Simulation summary

Formula; Symmetry; System; Functional; Result; expt.
Re₂Se₃S; P1̄; -; r²SCAN+rVV10; "rigidity modulus 30 GPa; Young's modulus 76 GPa"; -
TiTaFeCoAs₂; Pmm2; -; DFT (r2SCAN); theoretical E_g (direct) 1.65 eV; -
Cu8AlTa21Se43; P3; -; r²SCAN+D4; total magnetic moment per atom 0.00 Bohr magnetons per atom; -
CsSc₃Th₂S₆; R3̄m; -; DFT (r2SCAN); theoretical band gap E_g 0.00 eV; -
emplectite BiCuS₂; -; -; r²SCAN+D4; ρ 6.46 g/cm^3; density 6.38 g/cm³ (emplectite)
Pt4Si3As; P21; (100) surface; DFT (PBEsol); work function Φ 4.77 eV; -
Fe5SiB2; I4/mcm; -; DFT (r2SCAN); "rigidity modulus 126 GPa; Young's modulus 314 GPa"; -
NiPtGe₂(001) surface; Pmn2₁; -; RPBE; "DFT (RPBE) adsorption energy for H* -0.04 eV; CH₃ adsorption energy (RPBE) 0.37 eV; DFT-RPBE adsorption energy of atomic hydrogen minus that of CH₃ -0.41 eV"; -